{"formula": "CrMoNbTa(110) surface", "sg": "F-43m", "case": "slab thickness = 8.9 Å", "xc": "r²SCAN", "surface energy γ [J m-2]": 2.80}
{"formula": "CoNi2Pd(11-20) surface", "sg": "R3m", "case": "slab thickness = 3.8 Å", "xc": "HSE", "remark": "doubtful: it includes the strain energy of another functional's geometry", "surface energy γ [J m-2]": 1.44}
{"formula": "MgSc4Ag", "sg": "P4/mmm", "case": "(110) surface, 9.2 Å film", "xc": "HSE12", "remark": "doubtful: it includes the strain energy of another functional's geometry", "surface energy γ [J m-2]": 1.04}
{"formula": "Li2RaSe4Sn(100) surface", "sg": "I-42m", "case": "slab thickness = 7.1 Å", "xc": "PET-MAD-S 1.6 (machine-learned potential)", "surface energy γ [J m-2]": 0.38}
{"formula": "HfPo(001) surface", "sg": "Fm-3m", "case": "slab thickness = 8.9 Å", "xc": "r2SCAN+SOC", "remark": "doubtful: it includes the strain energy of another functional's geometry", "surface energy γ [J m-2]": 0.19}
{"formula": "Au2BaS4Sn(010) surface", "sg": "I222", "case": "slab thickness = 11.5 Å", "xc": "r2SCAN+SOC", "remark": "doubtful: it includes the strain energy of another functional's geometry", "surface energy γ [J m-2]": 0.15}
{"formula": "Ga3N2P(11-20) surface", "sg": "P3m1", "case": "slab thickness = 8.5 Å", "xc": "HSE12", "remark": "doubtful: it includes the strain energy of another functional's geometry", "surface energy γ [J m-2]": 0.64}
{"formula": "CrV(010) surface", "sg": "Cmmm", "case": "slab thickness = 10.4 Å", "xc": "r²SCAN", "surface energy γ [J m-2]": 2.97}